| compound | symmetry | case | method | remark | result |
|---|---|---|---|---|---|
| InGaSe₃ (0 1 0) surface | #9 | 6.0 Å thick film | r²SCAN | - | computed energy band gap 1.85 eV |
| Ga₇AsSb₆ | #44 | neutral Sb-on-Ga antisite defect (site 2 of 4), relative to the pure elements, supercell of 28 atoms | SCAN+rVV10 | doubtful: it includes the strain energy of another functional's geometry | formation enthalpy 1.77 eV |
| Zr₂Pd₃PtSi₄ | #21 | - | MACE-MPA-0 (machine-learned potential) | - | enthalpy of formation -0.84 eV per atom |
| UTcC₂ (0 0 1) surface | #62 | 11.0 Å thick film | r2SCAN+SOC | - | near-Fermi-level density of states (DOS, window half-width ≈ 0.2 eV) 1.353 states/eV per atom |
| LiLa₂TaO₆ (112̄0) surface | #148 | 8.5 Å thick film | HISS+SOC | doubtful: the cells may differ in a second way, such as a distortion that only some of them made, so their differences needn't come from the stated change | computed lowest direct bandgap 5.908 eV |
| Cd₄Zn₃SeTe₆ | #160 | Bi substituting for Te (site 3 of 6), 1 of 18 replaced | HSE | - | computed largest spacing between adjacent energy levels near the Fermi level 0.697 eV; computed energy of the lowest unoccupied state relative to the highest occupied state 0.000 eV |
| ScGaAl₂O₆ (101̄0) surface | #164 | 5.4 Å thick film | r²SCAN | - | avg. NN distance r_NN 1.849 angstrom; z_max − z_min of the slab's atomic positions 4.709 angstrom; separation of the closest pair of atoms 1.715 angstrom |
| Rh₂Pt₃ (1 1 0) surface | #139 | 5.8 Å thick film | HSE | - | near-Fermi-level density of states (DOS, window half-width ≈ 0.2 eV) 1.002 states/eV per atom |